DFT results

GGA-PBEsol gives MgSnSi2Sb4 in I-4 a volume of 29.2 Å³/atom.
rev-vdW-DF2 predicts that Hf2Rh in I4/mcm has a computed bandgap energy of 0.00 eV. In experiments on Hf2Rh (Ti2Ni type, Fd-3m), the band gap is 0 eV (a metal, no gap).
GGA-PBEsol predicts that orthorhombic nickel monosilicide in Pnma (under uniaxial strain of -3% in the [001] direction, other dimensions fixed) has a λe-ph of 0.204 and a mean free path of electrons at 300 K of 16.51 nm.
GGA-PBEsol predicts that tetragonal MoMn2Pt in P4/mmm (remark: without LO-TO splitting) has a highest phonon wavenumber at q = 0 (without LO–TO splitting) of 252 cm^-1.
GGA-PBEsol gives rhombohedral CdAlSbS in R3m a formation energy per atom of -0.42 eV/atom.
PET-MAD-S 1.6+D3(BJ) (machine-learned potential) gives Mg8SeSTe6 in Pm (-1% uniaxial strain along [010]) an energy relative to the unstrained structure of 0.395 meV atom⁻¹ and a tension-positive uniaxial stress of -0.417 GPa.
DFT-LDA gives orthorhombic LaSeCl in Pmmn a volume of 27.9 Å³/atom.
HSE06+D3(BJ) predicts that monoclinic Hf2TiSeS5 in Cm has a computed bandgap energy of 1.14 eV.